{"formula": "transition-state structure for O diffusing into NbSi₂(101̄2) (Si termination)", "case": "1.0 O atoms/nm², between its most stable site on the surface and that up to 2.15 Å deep", "xc": "rev-vdW-DF2", "remark": "the saddle leads to a state with a displaced host atom", "largest displacement of a host atom [Å]": 1.50, "strain energy of the host lattice [eV]": 1.78}
{"formula": "a regular Zr-O bond near the interface of amorphous ZrO2 on amorphous Al2O3", "case": "1.3 Å into the amorphous ZrO2 from interface 1, total charge 0, reaction: Zr-O + H2 → Zr-H + H-O", "xc": "RPBE", "remark": "one path at one site in one model; not checked against measurements", "energy of the initial state relative to the neutral site alone and H2 in the gas [eV]": 1.60, "energy of the transition state relative to the neutral site alone and H2 in the gas [eV]": 1.99, "energy of the final state relative to the neutral site alone and H2 in the gas [eV]": 1.29}
{"formula": "amorphous In-Ga-Zn oxide (In:Ga:Zn = 2:1:3)", "case": "O atom (bonded to 2 In, 1 Ga and 1 Zn; 3.15 Å from the defect) at an O vacancy (charge 0; the missing O was bonded to 2 In and 2 Zn; nearest metals In at 1.3 Å, Zn at 2.1 Å, In at 2.4 Å, Zn at 3.1 Å and Zn at 3.1 Å)", "xc": "DFT-r2SCAN", "remark": "such values missed their lab check; a learned potential made the glass", "quadrupole coupling C_Q of ¹⁷O [MHz]": -2.59, "field-gradient asymmetry η": 0.63}
{"formula": "beta-gallium sesquioxide", "case": "vanadium incorporated on the Ga sublattice, in its lowest form at each charge", "xc": "DFT-r2SCAN", "remark": "not checked against measurements", "transition level above valence band (+1/0) [eV]": 1.88, "pressure coefficient of the transition level's height above the valence band (+1/0) [meV/GPa]": 15, "pressure coefficient of the transition level's depth below the conduction band (+1/0) [meV/GPa]": 30}
{"formula": "copper dialuminide (CuAl₂)", "sg": "I4/mcm", "case": "free-standing (100) nanofilm (thickness 0.8 nm), 8 atomic layers, both faces Al-terminated and cut 1.09 Å above the next Al layer, with 3.5 Cl atoms/nm² adsorbed in an ordered layer on the top face, 300 K, current along [001]", "xc": "RPBE on rescaled r²SCAN geometries", "remark": "not checked against measurements", "ballistic conductance per width [G₀/nm]": 8.39, "ballistic conductance per cross-sectional area [×10¹⁵ S/m²]": 0.797, "ratio to the bulk's ballistic conductance per area": 0.706, "ratio to the bulk's conductivity (at the same constant relaxation time)": 0.571, "ratio to the clean film's ballistic conductance (along the same crystal direction)": 0.954}
{"formula": "H_i in a-In-W-Zn-O (In:W:Zn = 3:1:2)", "case": "mean over sites", "xc": "HSE06 (relaxed in HSE06)", "remark": "a learned potential made the glass; not checked against measurements", "lowest single-hop barrier (charge +1, the proton moves to another O) [eV]": 0.74, "lowest single-hop barrier (charge -1, from H on metal to a hydroxyl) [eV]": 0.98}
{"formula": "Si0.5Ge0.5(100)-(2×1), with one H on each dimer atom", "case": "etch step H(g) → H (on its neighbour Si), with the surface's Ge-Si parted (the first reaction of H• near the Ge-Si dimer bond of (*Si)2(*SiH)GeH), near the site: one Si atom starts bonded to H at 1.49, Ge at 2.38, Ge at 2.39, Ge at 2.44 Å, 1.22 nm² cell", "xc": "rev-vdW-DF2//r²SCAN+rVV10", "remark": "not checked against measurements; its electronic state is in doubt; one random arrangement of the alloy", "reaction energy (from the separated reactants to the product) [eV]": -1.34}
{"formula": "gas-phase dissociative ionization e⁻ + ZrH(iPr)3 → Zr(iPr)3⁺ (rearranged) + H + 2 e⁻", "xc": "r²SCAN-D4//ωB97X-D3(BJ)", "remark": "not checked against measurements", "thermochemical threshold energy at 0 K [eV]": 7.91}
{"formula": "reaction Ir(EtCp)(cod)* + H* → Ir(cod)* + EtCpH* on Ir(211) precovered with 5.5 H per nm²", "case": "1.82 nm² cell, EtCpH: 1-ethylcyclopentadiene, cod: 1,5-cyclooctadiene", "xc": "optB88-vdW//rev-vdW-DF2", "remark": "the same calculation in rev-vdW-DF2 missed its lab check on clean surfaces' barriers; the barrier may be far too high, as the path may not begin at the reactant's lowest pose; the clean surface's value is doubtful; the barrier may be too low, as DFT didn't follow the whole path; the clean surface was searched harder than the layer; only an estimate, as no saddle converged; the clean surface's cell may differ in width", "energy of the transition state less that on the clean surface, both relative to the gas [eV]": 2.58}
{"formula": "gaseous TaCl4(hfac)", "case": "name: tetrachloro(hexafluoroacetylacetonato)tantalum", "xc": "ωB97X-D3(BJ)", "shortest Ta-Cl distance (center to ligand) [Å]": 2.268, "longest Ta-Cl distance (center to ligand) [Å]": 2.319, "Ta-O distance (center to ligand) [Å]": 2.105, "smallest Cl-Ta-Cl angle [degrees]": 95, "largest Cl-Ta-Cl angle [degrees]": 164, "smallest Cl-Ta-O angle [degrees]": 84}
{"formula": "amorphous oxide of In and Ga in the atomic ratio 2:1", "case": "O atom (neighbours Ga at 1.86 Å (which has 3 O), In at 2.06 Å (5 O), In at 2.11 Å (5 O); 2.39 Å from the defect) at an O vacancy (charge 0; the missing O was bonded to 2 In and 1 Ga; nearest metals Ga at 1.6 Å, In at 1.9 Å, In at 2.6 Å, Ga at 3.1 Å and In at 3.6 Å)", "xc": "LAK on r²SCAN geometries", "remark": "such values missed their lab check; a learned potential made the glass", "quadrupole coupling C_Q of ¹⁷O [MHz]": 5.91, "field-gradient asymmetry η": 0.44}
{"formula": "reaction Ni(iPr-dad)2* → Ni(iPr-dad)* + iPr-dad* on Ni/Si-terminated NiSi(111) precovered with 3.9 Cl per nm²", "case": "1.54 nm² cell, iPr-dad: 1,4-diisopropyl-1,4-diazabutadiene", "xc": "harmonic transition-state theory on r²SCAN+rVV10//rev-vdW-DF2", "remark": "the same calculation in rev-vdW-DF2 missed its lab check on clean surfaces' barriers; the search may have missed a lower arrangement of the layer; may be too fast, as any rise to the separated fragments isn't counted", "log10 of the reaction probability per collision from the gas (300 °C, if the layer doesn't block it)": -6.2}
{"formula": "isolated slab with 6 metal-atom layers built from bulk antipolar Pbca Hf₀.₅Zr₀.₅O₂ in the (001) orientation", "case": "indexed on a 10.0 × 5.2 × 5.1 Å cell, Hf and Zr in alternate planes, bare, doped with 1 Sr for Hf and 1 O vacancy per 53 Å² cell, dopants in the second cation layer", "xc": "LDA on r²SCAN+rVV10 geometries", "remark": "the same calculation in r2SCAN+rVV10 missed its lab check; includes a lasting rearrangement of the host; the doped film is only metastable with the dopants in the middle; includes a rearrangement of a face with the dopants in the middle", "segregation energy from the film's middle (negative if favorable) [eV per Sr]": -1.115}
{"formula": "step SiH₂I₂* → SiH₂I* + I* on EtCp-precovered CoSi(100) (Co/Si termination, 1.9 EtCp nm⁻²)", "case": "1.56 nm² cell", "xc": "RPBE//rev-vdW-DF2", "remark": "the barrier may be too low, as DFT didn't follow the whole path; the clean surface's cell may differ in width", "energy of the transition state less that on the clean surface, both relative to the gas [eV]": 0.96}
{"formula": "anatase TiO₂(001), initially without adsorbates, modified by swapping 7.0 O per square nanometre for 2 Br apiece", "case": "reaction O(surface) + Br2(g) → 2 Br(surface) + 1/2 O2(g), 1.28 nm² cell", "xc": "r²SCAN+rVV10", "remark": "not checked against measurements; a rebuilt layer, which a real surface needn't reach; the starting surface has a lower form", "mean reaction energy (from zero up to this coverage) [eV]": 0.50}
{"formula": "amorphous oxide of In and Ga in the atomic ratio 1:2", "case": "O atom (bonded to 2 In and 1 Ga; to 3 In and 1 Ga without the defect; 1.53 Å from the defect) at interstitial H (charge +1; as a hydroxyl; nearest metals Ga at 2.3 Å, In at 2.4 Å, In at 2.6 Å, Ga at 2.7 Å and In at 2.9 Å)", "xc": "DFT-r2SCAN", "remark": "not checked against measurements; a learned potential made the glass; without the cell's charged background, about 0.2 eV higher per unit of positive charge; with the core hole its sign may differ", "initial-state O 1s binding-energy shift (relative to its element's mean in the defect-free film) [eV]": -0.12, "initial-state O 1s binding-energy shift (relative to the same atom without the defect) [eV]": 0.20}
{"formula": "amorphous Al₂O₃ on an amorphous InGaZnO₄ substrate", "case": "Zn atom (bonded to 3 O at 1.91 to 2.11 Å and 1 S at 2.27 Å; bonded to the added S; 1.7 Å into the amorphous InGaZnO4 from the interface) at an O vacancy with added S (charge 0; 2.6 Å into the amorphous InGaZnO4 from the interface) in a stack", "xc": "PBEsol ΔSCF on HSE06 geometries", "remark": "atoms' shifts narrowly missed their lab check; one small model of the interface", "core-level Zn 2p binding-energy shift (relative to the same atom without the defect) [eV]": 0.10, "initial-state part of the Zn 2p shift (relative to the same atom without the defect) [eV]": 0.42, "final-state (screening) part of the Zn 2p shift (relative to the same atom without the defect) [eV]": -0.32}
{"formula": "alpha-gallium mononitride", "case": "Li incorporated on the Ga sublattice neighboring the Li interstitial (Li_Ga–Liᵢ), in its lowest form at each charge", "xc": "DFT-r2SCAN", "remark": "not checked against measurements", "lowest principal value of the elastic dipole (positive if it expands the crystal) (charge -1, Fermi level at the valence band top) [eV]": 3.3, "middle principal value of the elastic dipole (positive if it expands the crystal) (charge -1, Fermi level at the valence band top) [eV]": 4.1, "highest principal value of the elastic dipole (positive if it expands the crystal) (charge -1, Fermi level at the valence band top) [eV]": 6.4}
{"formula": "reaction 1/2 [Cu(Me-amd)]2(g) → Cu(s) + CH3CHNCH3(g) + HCN(g) + 1/2 H2(g)", "case": "Me-amd: N,N'-dimethylacetamidinate", "xc": "r²SCAN+rVV10//rev-vdW-DF2", "remark": "this method missed its lab check, putting depositions too far uphill", "reaction free energy with each gas at 1 bar (200 °C) [eV]": -0.30, "reaction free energy with each gas at 1 bar (300 °C) [eV]": -0.61, "reaction free energy with each gas at 1 bar (400 °C) [eV]": -0.93}
{"formula": "Ru(cymene)(tmm) adsorbed on Ru(0001) precovered with 5.0 O per nm²", "case": "1.59 nm² cell, cymene: p-cymene, tmm: trimethylenemethane", "xc": "rev-vdW-DF2", "net Bader charge on the adsorbate [e]": 0.30, "work function change on adsorption [eV]": -1.68, "highest harmonic wavenumber of the adsorbate [cm-1]": 3143}
{"formula": "C interstitial near the amorphous Al₂O₃/amorphous InGaZn₄O₇ interface", "case": "3.5 Å into the amorphous InGaZn4O7 from interface 2, bonded to 3 O at charge +4, bonded to 1 In + 2 O at charge +2, Fermi level at the VBM of amorphous InGaZn4O7, against graphite", "xc": "DFT-HSE06", "remark": "one site in one model; includes a wider rearrangement of the stack; not checked against measurements", "formation energy (charge +3) [eV]": -3.41, "formation energy (charge +2) [eV]": -2.74}
{"formula": "gaseous IrHF2", "case": "name: difluorohydridoiridium", "xc": "G0W0@ωB97X-D3(BJ)//ωB97X-D3(BJ)", "remark": "not checked against measurements", "binding energy of occupied level 1 (counted from the highest, with levels of like energy grouped) [eV]": 10.0, "binding energy of occupied level 2 (counted from the highest, with levels of like energy grouped) [eV]": 10.7, "binding energy of occupied level 3 (counted from the highest, with levels of like energy grouped) [eV]": 10.7, "binding energy of occupied level 4 (counted from the highest, with levels of like energy grouped) [eV]": 11.0, "binding energy of occupied level 5 (counted from the highest, with levels of like energy grouped) [eV]": 11.5, "binding energy of occupied level 6 (counted from the highest, with levels of like energy grouped) [eV]": 11.8}
{"formula": "adsorbate-free InP(110)", "case": "etch step (*P)2(*PBr)InBr → the surface without it + InBr(g) (InBr leaving; once the site has reacted with 1 Br2), 1.47 nm² cell", "xc": "HSE06-D3(BJ)//r²SCAN+rVV10", "remark": "not checked against measurements; a lower path may exist; a spin crossing wasn't calculated", "activation barrier [eV]": 2.76, "overall barrier (largest rise from any state to a later one, desorption included) [eV]": 3.15}
{"formula": "melt-quenched amorphous InGaZnO₄ (quench rate 270 K/ps)", "case": "O atom (bonded to 2 In and 1 Zn; 2.95 Å from the defect) at interstitial H (charge -1; as a hydroxyl; nearest metals Zn at 2.3 Å, Zn at 2.4 Å, In at 3.0 Å, Ga at 3.0 Å and In at 3.0 Å)", "xc": "LAK on r²SCAN geometries", "remark": "such values missed their lab check; a learned potential made the glass; metals trap two of the electrons, and in HSE06 such forms are almost never as stable as charge +1", "quadrupole coupling C_Q of ¹⁷O [MHz]": 4.10}